adsorbed N(CH$_{3}$)$_{2}$ on the Si/Ti-terminated (0001) surface of Ti$_{5}$Si$_{3}$ (cell cross-section 1.44 nm^2) was studied in r2SCAN+rVV10//rev-vdW-DF2 (remark: not checked against measurements; the surface itself rearranges; a forced packing, past saturation; run without spin, with rev-vdW-DF2's change with spin added), where its average formation energy per adsorbate at a coverage of 6.9 nm⁻², relative to gas-phase CH$_{4}$, NH$_{3}$ and H$_{2}$ equals 2.16 eV.

an adlayer of CN on the Al-terminated (110) surface of Al$_{3}$Ti (cell cross-section 1.4 nm^2) was studied in rev-vdW-DF2 (remark: not checked against measurements; the surface itself rearranges), where its average formation energy per adsorbate at a coverage of 2.9 nm⁻², relative to gas-phase CH$_{4}$, NH$_{3}$ and H$_{2}$ equals 1.81 eV and its average formation energy per adsorbate at a coverage of 4.3 nm⁻², relative to gas-phase CH$_{4}$, NH$_{3}$ and H$_{2}$ equals 1.82 eV.

Within optB88-vdW//rev-vdW-DF2, an adlayer of TaCp on Al-terminated Al3Ta(110) (cell cross-section 1.4 nm^2) (remark: not checked against measurements) is found to have an E$_{f}$ per adsorbate at 0.7 nm⁻² (average, referenced to Ta(s), CH$_{4}$(g) and H$_{2}$(g)) of 4.97 eV, an E$_{f}$ per adsorbate at 1.4 nm⁻² (average, referenced to Ta(s), CH$_{4}$(g) and H$_{2}$(g)) of 4.56 eV, an E$_{f}$ per adsorbate at 2.9 nm⁻² (average, referenced to Ta(s), CH$_{4}$(g) and H$_{2}$(g)) of 4.60 eV and an E$_{f}$ per adsorbate at 4.3 nm⁻² (average, referenced to Ta(s), CH$_{4}$(g) and H$_{2}$(g)) of 5.04 eV.

Within rev-vdW-DF2, an adlayer of TiCp on N/Ti-terminated TiN(100) (cell cross-section 1.07 nm^2) (remark: not checked against measurements; lies above a mixture of thinner and denser layers in rev-vdW-DF2) is found to have an E$_{f}$ per adsorbate at 1.9 nm⁻² (average, referenced to Ti(s), CH$_{4}$(g) and H$_{2}$(g)) of 4.59 eV.

Within r2SCAN+rVV10//rev-vdW-DF2, an adlayer of N(CH$_{3}$)$_{2}$ on the Si-terminated (111) surface of CoSi$_{2}$ (cell cross-section 1.12 nm^2) (remark: not checked against measurements; the surface itself rearranges; a forced packing, past saturation) is found to have an average formation energy per adsorbate at a coverage of 8.1 nm⁻², relative to gas-phase CH$_{4}$, NH$_{3}$ and H$_{2}$ of 3.20 eV.

Within r2SCAN+rVV10//rev-vdW-DF2, F adlayer on the Si-terminated C54 TiSi$_{2}$(111) surface (cell cross-section 1.36 nm^2) (remark: not checked against measurements; the surface itself rearranges; may be far too high, as forms that rebuild the surface were set aside) is found to have an adlayer formation energy per adsorbate at 15.4/nm², with gas-phase F$_{2}$ as the reference state of -4.16 eV and an adlayer formation energy per adsorbate at 17.6/nm², with gas-phase F$_{2}$ as the reference state of -4.12 eV.

an adlayer of Al(CH$_{3}$) on the Al-terminated (100) surface of RuAl (cell cross-section 1.07 nm^2) was studied in rev-vdW-DF2 (remark: not checked against measurements; lies above a mixture of thinner and denser layers in rev-vdW-DF2), where its E$_{f}$ per adsorbate at 1.9 nm⁻² (average, referenced to Al(s), CH$_{4}$(g) and H$_{2}$(g)) equals 0.39 eV, its E$_{f}$ per adsorbate at 2.8 nm⁻² (average, referenced to Al(s), CH$_{4}$(g) and H$_{2}$(g)) equals 0.34 eV, its E$_{f}$ per adsorbate at 3.7 nm⁻² (average, referenced to Al(s), CH$_{4}$(g) and H$_{2}$(g)) equals 0.32 eV and its E$_{f}$ per adsorbate at 5.6 nm⁻² (average, referenced to Al(s), CH$_{4}$(g) and H$_{2}$(g)) equals 0.29 eV.

an adlayer of acac on Al/Rh-terminated RhAl(110) (1.77 nm² cell, acac: acetylacetonate) was studied in r2SCAN+rVV10//rev-vdW-DF2 (remark: not checked against measurements), where its average formation energy per adsorbate at a coverage of 0.6 nm⁻², relative to gas-phase CH$_{4}$, H$_{2}$O and H$_{2}$ equals 4.58 eV, its average formation energy per adsorbate at a coverage of 1.1 nm⁻², relative to gas-phase CH$_{4}$, H$_{2}$O and H$_{2}$ equals 4.64 eV, its average formation energy per adsorbate at a coverage of 1.7 nm⁻², relative to gas-phase CH$_{4}$, H$_{2}$O and H$_{2}$ equals 4.72 eV, its average formation energy per adsorbate at a coverage of 2.3 nm⁻², relative to gas-phase CH$_{4}$, H$_{2}$O and H$_{2}$ equals 4.70 eV, its average formation energy per adsorbate at a coverage of 2.8 nm⁻², relative to gas-phase CH$_{4}$, H$_{2}$O and H$_{2}$ equals 4.73 eV and its average formation energy per adsorbate at a coverage of 3.4 nm⁻², relative to gas-phase CH$_{4}$, H$_{2}$O and H$_{2}$ equals 4.87 eV.